SnSiGe2 (space group No. 8), [100] axis strained uniaxially by +1% | PBE | volume per atom 26.1 Å³/atom